Task: estimate the DD-RSH-CAM result for a Na-for-Si substitution (NaSi) in α-Si3N4 (Wyckoff position 6c, coordinated by 4 N at an average distance of 1.74 Å).
Answer: trap level E_t − E_v (−/0) 1.93 eV, trap depth E_c − E_t (−/0) 5.32 eV, trap level E_t − E_v (3−/−) 3.91 eV and trap depth E_c − E_t (3−/−) 3.34 eV

Task: estimate the r2SCAN with HSE06 band edges result for a Si interstitial defect (Si_{i}) in tetragonal ZrO2 (remark: a lower state may be missing; the guest may have taken a host atom's site; an unsure finite-size correction; the host's gap may be too narrow).
Answer: trap level E_t − E_v (0/4+) 4.65 eV and trap depth E_c − E_t (0/4+) 1.06 eV

Task: estimate the dielectric-dependent range-separated hybrid r2SCAN result for Nb on B's site in free-standing monolayer h-BN (remark: such values missed their lab check).
Answer: trap level E_t − E_v (+/2+) -0.28 eV, ε(+2/+1) − E_vac -8.13 eV, trap level E_t − E_v (0/+) 3.00 eV, ε(+1/0) − E_vac -4.85 eV, trap level E_t − E_v (−/0) 5.88 eV and ε(0/-1) − E_vac -1.97 eV

Task: estimate the HSE06 + a hydrogenic model with r2SCAN's band mass result for a P-for-Ge substitution (PGe) in GeSi3 (P-4m2, no. 115) (chemically ordered alloy) (remark: this method missed its lab check).
Answer: trap level E_t − E_v (0/+) 0.90 eV and trap depth E_c − E_t (0/+) 0.03 eV

Task: estimate the hybrid DFT (HSE06) result for free-standing 2H-WSe2 monolayer with an adsorbed B atom (remark: the same atoms are lower as another defect; a charge is only barely stable; such values missed their lab check).
Answer: trap level E_t − E_v (−/0) 1.98 eV, trap depth E_c − E_t (−/0) 0.09 eV and ε(0/-1) − E_vac -3.49 eV

Q: What does DD-r2SCAN give for F on O's site next to F on O's site in cubic Y2O3 (Ia-3) (in its lowest form at each charge) (remark: the pair may not be bound; its two charges lie on unlike sites or axes; not checked against measurements)?
A: The trap level E_t − E_v (0/2+) is 5.43 eV, the pressure dependence of the (+2/0) level above E_V, d(E_T − E_V)/dP is 8 meV/GPa and the d[E_C − ε(+2/0)]/dP is 21 meV/GPa.

Q: What does hybrid DFT (HSE06) give for amorphous indium zinc oxide (In:Zn = 1:3 in atomic ratio) with interstitial oxygen (at a site where it rests at charge 0 as a peroxide ion, with O bonded to Zn at 2.12 Å, In at 2.16 Å, and O bonded to Zn at 1.99 Å, Zn at 2.04 Å, Zn at 2.13 Å) (remark: a learned potential made the glass; not checked against measurements, and a related check on crystals missed; one site in one model)?
A: The trap level E_t − E_v (2−/0) is 1.43 eV.

Task: estimate the r2SCAN+rVV10 + SOC result for Cl adatom on freestanding monolayer 1T-ZrSe2 (remark: depends on the cell's size; one charge is never the lowest in HSE06 (negative U); such values missed their lab check).
Answer: trap level E_t − E_v (0/+) -0.24 eV, trap depth E_c − E_t (0/+) 0.93 eV and ε(+1/0) − E_vac -6.07 eV